DFT results

## a-SiO$_2$ (4.1 OH/nm²), reaction O-[C3H9Si]* + Si2Cl6 → O-Si(SiCl3)Cl2* + [C3H9Si]Cl at a full inhibitor layer of (dimethylamino)trimethylsilane (bound by SiMe3(NMe2) + H* → SiC3H9* + C2H7N; 2.8 per nm²), less one molecule per cell,, 1.45 nm² of surface per supercell
r2SCAN+rVV10 results
remark: not checked against measurements; one patch of a glass that a learned potential made; the slab has a lower form
adsorbed-product state energy with respect to the isolated reactants: 0.21 eV
reaction energy from the separated reactants to the separated products: 0.12 eV

## zinc-blende ZnSe in F-43m, interstitial Cr
r²SCAN results
remark: a lower state may be missing
N$_{unpaired}$ (q = +2): 4
N$_{unpaired}$ (q = +1): 5
m$_{loc}$(Cr), q = +2, PAW-sphere projection: 3.40 μB
m$_{loc}$(Cr), q = +1, PAW-sphere projection: 3.70 μB

## hydroxylated m-HfO$_2$($\bar{1}$11) (2.3 terminal OH nm⁻², 2.3 bridging OH nm⁻²), reaction O-H* + Sn(NMe2)4 → O-Sn(NMe2)3* + HNMe2 (first ligand exchange), slab model with a 1.31 nm² lateral cell
r2SCAN+rVV10 results
q$_B$(reacting H, TS): 0.57 e
q$_B$(reacting Sn, TS): 2.21 e
q$_B$(reacting N, TS): -1.18 e

## solid Al2(OSiMe3)2Cl4, 2 formula units per primitive cell of the P21/c molecular crystal
r2SCAN+rVV10//rev-vdW-DF2 results
remark: the same calculation in rev-vdW-DF2 missed its lab check on differences between like compounds; melting and decomposition are ignored
log₁₀[p$_{vap}$(25 °C)/Pa]: -0.8
log₁₀[p$_{vap}$(50 °C)/Pa]: 0.6
log₁₀[p$_{vap}$(100 °C)/Pa]: 2.8
log₁₀[p$_{vap}$(150 °C)/Pa]: 4.5
T$_{sub}$(P$_{vap}$ = 1 Torr): 356 K